First-principles data

r2SCAN gives a Ga atom (with a share of the trapped electrons; neighbours O at 1.85, 1.88 and 2.02 Å; nearest metal In at 2.88 Å; 1.4 Å from the defect) at an O vacancy (charge 0; the missing O was bonded to 2 In and 1 Ga; nearest metals Ga at 1.4 Å, In at 1.7 Å, In at 2.3 Å, Ga at 3.3 Å and Zn at 3.8 Å) in a-InGaZnO4 (low density, 4.75 g/cc) (remark: a learned potential made the glass) an excess s-electron population in the atomic sphere over that of the same atom in the absence of the defect of 0.08.